First-principles data

Y2ScAgC (space group P4/mmm) by DFT-r2SCAN => interband contribution to ε2 at 3 eV 11, interband contribution to ε2 at 5 eV 6.0
Tl3TiBr7 (space group Cm) by r2SCAN+rVV10 => mean net atomic charge of Tl from Bader analysis 0.70 e, mean net atomic charge of Ti from Bader analysis 1.93 e, mean net atomic charge of Br from Bader analysis -0.58 e
SrCdIn2Cl6 (space group P4mm) by r2SCAN+rVV10 => Cd–Cl nearest-neighbor distance 2.46 angstrom, Sr–Cl nearest-neighbor distance 2.76 angstrom, In–Cl nearest-neighbor distance 3.18 angstrom
La3Sb2Te (space group P-3m1) by r2SCAN+rVV10 => L* 66, color coordinate a* -2, colour coordinate b* -1, CIELAB chroma 2
Sr3Mg2Cu2Sb4 (space group P-3m1) by r2SCAN+rVV10 shifted to the HSE06 gap => refractive index n (λ → ∞) 3.15, ion-clamped dielectric constant 9.92, real refractive index (589 nm) 3.91, birefringence Δn at long wavelengths 0.227, Δn(589 nm) 0.406, threshold energy for direct absorption of 1 per micrometer 1.71 eV
Ti3MnRh2Ga3 (space group P-62m) by DFT-r2SCAN => Ti-site Vzz 2.20 ×10²¹ V/m², EFG asymmetry parameter η at the Ti site 0.76, magnitude of the Ti quadrupole coupling constant 13.1 MHz, highest-frequency Ti NQR line 2.64 MHz, Mn-site Vzz 2.20 ×10²¹ V/m², EFG asymmetry parameter η at the Mn site 0.00
Ca4RuZn (space group C2/c) by DFT-r2SCAN => V/N 29.2 Å³/atom
LaGdO2Br2 (space group P4mm) by r2SCAN+rVV10 => valence-band hole effective mass within the ab plane 2.1 m₀, hole effective mass along c 1.3 m₀
NpFeC2 (space group Amm2) by DFT-r2SCAN => calculated fundamental gap including spin–orbit effects 0.00 eV
AuZn13 (space group C2/m) by DFT-r2SCAN => gold 5d density of states at the Fermi energy per eV per gold atom 0.060, zinc 3d density of states at the Fermi energy per eV per zinc atom 0.006
La2Zn2Si (space group C2/m) by DFT-r2SCAN => interband ε2 averaged over 800–2500 nm 30
TlOs(PO4)2 (space group P-3) by DFT-HSE06 => calculated VBM–CBM gap 2.23 eV
Pt9CuSb2 (space group P4/mmm) by DFT-r2SCAN => total DOS at the Fermi energy calculated with SOC 0.50 per eV per atom
Ni4Si (space group I4/m) by DFT-r2SCAN => shear modulus G 69.9 GPa, elastic modulus 191 GPa, negative ratio of transverse to axial strain 0.37, ρ_calc 8.37 g/cm^3, modulus of hydrostatic compression 237 GPa, elastic anisotropy index Aᵁ 2.8
RbBa2NpS5 (space group Immm) by r2SCAN+rVV10 => VB1–VB2 splitting in the spin channel of the VBM 0.28 eV
BaGdCuTe2Se (space group Cmcm) by r2SCAN+rVV10 => formation enthalpy -1.59 eV atom⁻¹